Computed values

Q: What does MACE-MPA-0 (machine-learned potential) give for a free-standing 2D crystal of Ta2CSb2 (R-3m) (1 layer) (remark: doubtful: it includes the strain energy of another functional's geometry)?
A: The E_f is -0.3 eV per atom.

Q: What does SevenNet-l3i5 (machine-learned potential) give for KInCl3 (R3)?
A: The E_f is -1.5 eV per atom.

Q: What does r2SCAN give for Cd2Hg4Zn6Te3Se9 (Fmm2)?
A: The E_f is -0.6 eV per atom.

Q: What does r2SCAN give for barium indium oxide (P4/mmm)?
A: The E_f is -2.3 eV per atom.

Task: estimate the PBEsol result for BaSr2IrO6 (C2/m).
Answer: E_f -2.1 eV per atom

Q: What does PET-MAD-S 1.6 (machine-learned potential) give for SrIr2In2 (P4/nmm)?
A: The E_f is -0.3 eV per atom.

Q: What does optPBE-vdW give for La4Pt6ZnHgSn8 (I-42m)?
A: The E_f is -0.8 eV per atom.

Task: estimate the r2SCAN+rVV10 result for HfZrCS (R3m).
Answer: E_f -1.6 eV per atom